{"compound": "layered hexagonal MgMoN2", "method": "r²SCAN", "shear modulus [GPa]": 202, "Young's modulus [GPa]": 483}
{"compound": "Ti3CN", "space_group": "No. 12", "method": "r²SCAN", "shear modulus [GPa]": 132, "Young's modulus [GPa]": 323}
{"compound": "Cu2ZrCl6", "space_group": "R-3", "method": "r²SCAN", "shear modulus [GPa]": 9, "Young's modulus [GPa]": 23}
{"compound": "TiIrP", "space_group": "No. 62", "system": "treated as non-magnetic", "method": "r²SCAN", "shear modulus [GPa]": 110, "Young's modulus [GPa]": 287}